Simulation summary

According to HSE06-D3(BJ)//r²SCAN+rVV10 with a CCSD(T) cluster correction, the reaction O-H* + B(OMe)3 → O-B(OMe)2* + MeOH (first ligand exchange) on α-cristobalite SiO2(101) with 4.9 single silanols per nm² (1.63 nm² cell) (remark: not checked against measurements) has an E_ads before reaction (negative = bound) of -0.94 eV, an E_rxn (non-interacting reactants to non-interacting products) of -0.43 eV, a net energy change for adsorption plus surface reaction, starting from separated reactants and excluding product desorption of -0.76 eV and a desorption energy of the gaseous byproduct of 0.33 eV.